DFT results

With hybrid DFT (HSE06), we obtain for Na2Sr4(O2)5 (space group P-1) a computed energy gap of 4.66 eV.
With r2SCAN+U, we obtain for monoclinic NaPbVO<sub>5</sub> (space group C2/c, No. 15) (element: O) a surface oxygen vacancy formation energy of 0.60 eV.
Calculations on monoclinic Sn<sub>3</sub>WTeSe<sub>4</sub> (space group Pc, No. 7) with HSE06+D3 yield a computed band gap with SOC of 1.12 eV, a mass density of 7.45 g/cm³ and an energy above the lowest-energy combination of other phases of 48 meV per atom.
Calculations on tetragonal Cu<sub>6</sub>SnWS<sub>8</sub> (space group P-4m2, No. 115) with DFT (r2SCAN) yield a magnetic moment per atom of 0.00 Bohr magnetons per atom.
With DFT (r2SCAN), we obtain for orthorhombic Nb<sub>4</sub>O<sub>5</sub> (space group Cmmm, No. 65) a modulus of elasticity in shear of 116 GPa and a Young's modulus (Y) of 297 GPa.
Calculations on monoclinic Ca<sub>3</sub>Mg<sub>5</sub>F<sub>16</sub> (space group P2/c, No. 13) with hybrid DFT (HSE06) yield a computed smallest direct gap of 9.35 eV.
Calculations on monoclinic Y<sub>8</sub>Al<sub>16</sub>PN<sub>23</sub> (space group Pm, No. 6) with r2SCANh yield a computed energy gap of 2.93 eV.
Calculations on TiSnO4 (space group P2/c) with r2SCAN+rVV10 yield a bulk modulus B of 220 GPa.
Calculations on tetragonal TiWPb (space group P4/nmm, No. 129) with DFT (r2SCAN) yield a volume per atom of 20.9 Å³/atom.
Calculations on hexagonal Rb<sub>2</sub>Nb<sub>6</sub>P<sub>3</sub>S<sub>6</sub> (space group P-62m, No. 189) with DFT (r2SCAN) yield a volume per atom of 20.2 Å³/atom.
With r2SCAN+U, we obtain for orthorhombic ordered Ba<sub>0.5</sub>Sr<sub>2.5</sub>FeGaO<sub>6</sub> (space group Amm2, No. 38) a bulk modulus B of 120 GPa.
With DFT (r2SCAN), we obtain for orthorhombic AcPd<sub>4</sub>Au (space group Cmmm, No. 65) a ΔE<sub>f</sub> of -0.67 eV/atom.
With hybrid DFT (HSE06), we obtain for orthorhombic LaBi<sub>2</sub>CuO<sub>4</sub>Br<sub>2</sub> (space group C222, No. 21) a computed smallest direct gap of 2.74 eV, a computed band gap with SOC of 1.95 eV, a mass density of 6.79 g/cm³ and an energy above the lowest-energy combination of other phases of 42 meV per atom.
With hybrid DFT (HSE06), we obtain for trigonal PtIn<sub>2</sub>Te<sub>2</sub>Se<sub>2</sub> (space group P-3m1, No. 164) a computed energy gap of 0.80 eV.
With DFT (r2SCAN), we obtain for a triclinic BiNbO<sub>4</sub>(001) slab a surface energy of 0.60 J/m2.
Calculations on the (1-12) surface of Ca4Ga2PaTaO12 (space group P-1) with DFT (r2SCAN) yield a surface energy of 1.17 J/m2.
With DFT (r2SCAN), we obtain for a neutral Va<sub>Nb</sub> center in cubic Nb<sub>3</sub>In (space group Pm-3n, No. 223) (Nb-rich limit) a formation enthalpy of 1.88 eV.
With r2SCAN, from the Fermi surface, we obtain for orthorhombic FeAl<sub>6</sub> (space group Cmcm, No. 63) an average Drude plasma frequency of 3.23 eV.
Calculations on Ni2SiP (space group Pbcm) with DFT (r2SCAN) yield a mass density of 5.92 g/cm³, an energy above the lowest-energy combination of other phases of 60 meV per atom, a cohesive energy (E<sub>coh</sub>) of 4.76 eV/atom and a N(E<sub>F</sub>) of 0.53 per eV per atom.
With DFT (r2SCAN), we obtain for tetragonal YVO<sub>4</sub> (space group I4<sub>1</sub>/amd, No. 141) a bulk modulus B of 139 GPa. Experiment gives it a bulk modulus of 138 GPa.
With r2SCANh, we obtain for BaZn15S16 (space group Pm) a computed energy gap of 3.20 eV.
Calculations on monoclinic ordered Hf<sub>0.5</sub>Zr<sub>0.5</sub>O<sub>2</sub> (space group P2<sub>1</sub>/c, No. 14) with r2SCAN+rVV10 yield a bulk modulus B of 224 GPa.
With r2SCAN+rVV10, we obtain for the (0001) surface of Na2Hf6P3Te6 (space group P-31m) a surface energy of 0.42 J/m2.
With DFT (r2SCAN), we obtain for a single oxygen impurity atom in orthorhombic Sc<sub>3</sub>Ti<sub>3</sub>N<sub>5</sub> (space group Pmmm, No. 47) a heat of solution of oxygen on the nitrogen sublattice of -6.40 eV, an E<sub>sol</sub>(O_N) at the solubility limit of 0.11 eV and a relaxation volume of O on the N site of -1.1 Å3.
Calculations on rhombohedral ScMoO<sub>3</sub> (space group R-3, No. 148) with r2SCAN+U yield a ΔE<sub>f</sub> of -2.91 eV/atom.
Calculations on a neutral Va<sub>Ge</sub> center in monoclinic Cs<sub>2</sub>Ag<sub>3</sub>Cu<sub>3</sub>Ge<sub>8</sub>Si<sub>6</sub>S<sub>24</sub> (space group P2, No. 3) with r2SCAN+rVV10 yield a vacancy-induced change in total magnetic moment of 2 μB.
With DFT (r2SCAN), we obtain for the (01-11) surface of V2Re (space group P-3m1) a work function of 4.06 eV.
Calculations on monoclinic Ag<sub>2</sub>HgSnSe<sub>3</sub>S (space group Cm, No. 8) with r2SCAN+rVV10 yield a modulus of elasticity in shear of 11 GPa and a Young's modulus (Y) of 31 GPa.
Calculations on trigonal Hg<sub>4</sub>Zr<sub>11</sub>N<sub>10</sub> (space group P-3m1, No. 164) with r2SCAN, for its lowest face yield a specific surface energy of 0.56 J/m2 and a workfunction ϕ of 4.51 eV.
With DFT (r2SCAN), we obtain for rhombohedral Li<sub>6</sub>Al<sub>7</sub>O<sub>14</sub> (space group R-3, No. 148) a computed energy gap of 0.00 eV.
Calculations on rhombohedral CuInF<sub>6</sub> (space group R-3, No. 148) with HSE06+D3 yield a largest site-resolved magnetic moment of 1.33 μB, a μ_0M_s of 0.00 T and an energy of the lowest non-ferromagnetic order relative to the ferromagnetic state of -3 meV per magnetic atom.
With DFT (r2SCAN), we obtain for an orthorhombic TmIrGa(100) slab (space group Pnma, No. 62) (remark: on (100), nearest to Ir and Tm) an energy of dissociatively adsorbed CH<sub>4</sub> with adjacent fragments, using the r²SCAN functional of -0.30 eV.